First-principles data

When the band of the rock of CH3 bonded to N (the 2nd highest in wavenumber of 4 such; one mode per cell) at the reacting site after the step Hf-O-H* + SiH(NMe2)3 → Hf-O-SiH(NMe2)2* + HNMe2 (earlier: HfCl4 binds at O-H and loses Cl as HCl, then H2O replaces the grafted group's Cl with OH, releasing HCl (three times)) on hydroxylated α-cristobalite SiO2(101) (single silanols, 4.9 OH/nm²) (1.6 nm² cell) is calculated with rev-vdW-DF2 (remark: not checked against measurements; the product may have lower forms), the per-cell infrared absorption intensity for light polarized normal to the surface is 4.6 km/mol. We ran r2SCAN + one-dimensional multiphonon theory with HSE06 coupling on Ti on Hf's site next to a vacancy of O in monoclinic HfO2 (P21/c) (on the O site with 3 Hf neighbours at a mean 2.08 Å, net spin 1 μB at charge +1 and 2 μB at charge 0) (remark: the spin is unsure; from an extrapolated curve; near or past the s-wave limit, so it only shows fast capture; such values missed their lab check badly, and real capture can be far faster) and found that its direct NMP electron capture cross section, 300 K, charge state +1 is 8e-14 cm².